Simulation summary

formula, symmetry, case, functional, remark, result
ZnInGaO4, R3m, "Si on Zn's site, ordered model, charge +2, no free-carrier scattering, averaged over directions", PBEsol (partly with r²SCAN force constants) + T-matrix and Boltzmann transport, "the same calculation in r2SCAN missed its lab check on dopants that give free carriers; the defect's scattering is probably a little low; the real, disordered material conducts heat much less well", κ_lat(300 K) at a defect concentration of 1×10¹⁷ cm⁻³ 23.2 W/m-K; κ_lat(300 K) at a defect concentration of 1×10¹⁸ cm⁻³ 23.1 W/m-K; phonon thermal conductivity at room temperature and a defect density of 1 × 10¹⁹ cm⁻³ 22.0 W/m-K; phononic thermal conductivity at room temperature with 1 × 10²⁰ defects per cubic centimeter 17.3 W/m-K; phonon heat conductivity for 1 × 10²¹ defects per cubic centimeter at room temperature 9.65 W/m-K
the gas-phase reaction Cu(thd)2 → Cu(thd) + thd, -, "thd: 2,2,6,6-tetramethyl-3,5-heptanedionato", a collision-limit estimate on ωB97M(2)//PBE0-D3(BJ), not checked against measurements, upper limit of log10 k∞ (k∞ in s⁻¹) at 200 °C -10.8; upper limit of log10 k∞ (k∞ in s⁻¹) at 300 °C -5.1; upper limit of log10 k∞ (k∞ in s⁻¹) at 400 °C -1.1
wurtzite AlN doped with 41.7% Er on the cation sites, -, "0 GPa, one Al28Er20N48 quasirandom supercell, spatially uniform +P to −P switching through P6_3/mmc", HSE06 on r²SCAN+rVV10 geometries, 4f levels left out, theoretical E_gap (at the transition state) 2.37 eV
clean α-Al2O3(0001) slab, -, "Cl atom (in BCl2; bonded to B, and to Al of the surface; one of 2 alike) of reacted BCl3 (split into BCl2 (on Al and O) and Cl (on Al)), adsorbed at an areal density of 0.73/nm²", PBEsol ΔSCF on r²SCAN+rVV10 geometries, not checked against measurements; other products may be lower, Cl 2p3/2 core-level shift (CLS) from the line of Cl bound to B in gas-phase BCl3 -1.95 eV
c-CH2CH2CH2CH2CH2/Mo(321), -, -, detailed balance with unit sticking on optB88-vdW//rev-vdW-DF2, the same calculation in rev-vdW-DF2 missed its lab check on binding energies, log10 of the rate constant for desorption in s⁻¹ at 200 °C 10.1; log10 of the rate constant for desorption in s⁻¹ at 300 °C 11.2; log10 of the rate constant for desorption in s⁻¹ at 400 °C 12.0
amorphous SiO2 with 4.1 OH per nm², -, "reaction O-H* + Si(OMe)4 → O-Si(OMe)3* + MeOH (first ligand exchange), 1.45 nm² cell", rev-vdW-DF2//r²SCAN+rVV10, not checked against measurements; one patch of a glass that a learned potential made, "reactant adsorption energy (negative if bound) -1.22 eV; reaction energy from separated reactants to separated products -0.43 eV; reaction energy for the lowest-energy site found, between separated reactants and separated products -0.85 eV; reaction energy ΔE, separated reactants → adsorbed products (before desorption) -0.74 eV; desorption energy E_des (gaseous product) 0.30 eV"
amorphous phase of In-Ga-Zn-O with 3:2:1 cation stoichiometry, -, "In atom (with a share of the trapped electrons; neighbours O at 2.13, 2.16, 2.22 and 2.26 Å; nearest metal In at 2.80 Å; 2.09 Å from the defect) at an O vacancy holding one H (charge -1; as H on metal; the missing O was bonded to 2 In and 2 Ga; nearest metals Ga at 2.0 Å, In at 2.1 Å, In at 2.2 Å, Ga at 2.2 Å and In at 3.5 Å)", r²SCAN, "such values missed their lab check, which had only other elements; a learned potential made the glass; metals trap two of the electrons, and in HSE06 such forms are almost never as stable as charge +1", ¹¹⁵In quadrupole coupling C_Q (eQV_zz/h) -291 MHz; quadrupolar asymmetry parameter ηQ 0.60
diamond cubic elemental silicon, -, "vacancy–O defect pair (V_Si–O_i), lowest-energy structure taken separately for each charge", HSE, -, "relaxation volume of the defect with charge 0 -15.8 Å^3; (dE_f/dε_∥)_min over orientations, (001) biaxial strain, tension positive, q = 0 9 meV/%; upper bound over defect orientations of the formation energy change per unit tensile biaxial strain in the (001) plane, defect charge 0 346 meV/%; strain derivative of the defect formation energy for uniaxial stress along [110] (tensile strain positive), charge state 0, minimum over defect orientations 4 meV/%; strain derivative of the defect formation energy for uniaxial stress along [110] (tensile strain positive), charge state 0, maximum over defect orientations 171 meV/%"
dissociation step Co(CO)3(NO)(a) → Co(CO)2(NO)(a) + CO(a) on the Si-terminated CoSi2(111) slab with extra Si preadsorbed at an areal density of 16.1 nm⁻², -, slab cell with a surface area of 1.12 nm², optB88-vdW//rev-vdW-DF2, the same calculation in rev-vdW-DF2 missed its lab check on clean surfaces' barriers; it binds differently on the clean surface; the clean surface's value is doubtful, "transition-state energy relative to that on the clean surface, both referenced to the gas phase 0.06 eV"
gas-phase reaction CF2O → CFO + F, -, -, a collision-limit estimate on ωB97M(2)//PBE0-D3(BJ) with Lindemann falloff, not checked against measurements, "log10 of an upper bound on the rate constant in s⁻¹ at 300 °C, in 100 Pa of N2 -33.0"
the reaction WCl6* + SiCl3* → WCl5* + SiCl4* on Si-terminated tetragonal WSi2(112), -, -, RPBE//rev-vdW-DF2, "a lower path, on which other bonds change too, may exist; a much lower path may exist; DFT didn't follow the whole path; further bonds break past the saddle", "ETS − EIS, with the reactants adsorbed separately as the initial state 3.33 eV"
"Sc,Cl-codoped t-ZrO2 (P42/nmc) with 3.12% Sc on the cation sublattice and 1.56% Cl on the anion sublattice", -, "unstressed, disorder represented by a single Zr31ScO63Cl quasirandom cell", r²SCAN+rVV10, -, "Z*(Sc), mean 3.95 e; Z*(Zr), mean 5.42 e; Z*(O), mean -2.71 e; Z*(Cl), mean -1.20 e"
gaseous SnF3(CO), -, name: carbonyltrifluorotin, ωB97M-V//ωB97X-D3(BJ), not checked against measurements, ionization energy (adiabatic) 8.86 eV
CH3CH2CHCH2 adsorbed on Ru(10-15), -, -, optB88-vdW//rev-vdW-DF2, the same calculation in rev-vdW-DF2 missed its lab check, adsorbate binding energy (negative = attractive) -1.93 eV; E_form using CH4 gas and H2 gas as references 1.51 eV
rhombohedral perovskite lanthanum aluminium oxide, -, "H interstitial (H_i), net charge +1 e", r²SCAN, -, net atomic charge from Bader analysis for one Al atom 3.4 Å from the center of the defect 2.52 e; net atomic charge from Bader analysis for one O atom 3.6 Å from the center of the defect -1.56 e; net atomic charge from Bader analysis for one O atom 4.8 Å from the center of the defect -1.54 e
gaseous TeCl(NHMe)⁺, -, "doublet, cation of: chloro(methylamido)tellurium", ωB97X-D3(BJ), -, Te Hirshfeld charge 0.71 e; Cl Hirshfeld charge 0.05 e; Hirshfeld charge on the methylamido ligand 0.24 e; Hirshfeld spin population on the Te atom 0.55; Hirshfeld spin population on the Cl atom 0.07; Hirshfeld spin population on the methylamido ligand 0.38